Calculated properties

[r2SCAN] reduced-density amorphous InGaZnO4 (ρ = 4.75 g cm⁻³), O atom (bonded to 4 In; 2.59 Å from the defect) at an O vacancy (charge +2; the missing O was bonded to 3 In; nearest metals In at 2.4 Å, In at 2.6 Å, In at 2.9 Å, Zn at 3.1 Å and In at 4.0 Å) (remark: such values missed their lab check; a learned potential made the glass): ¹⁷O quadrupolar coupling constant C_Q = 3.97 MHz, asymmetry ηQ of the quadrupole coupling tensor = 0.52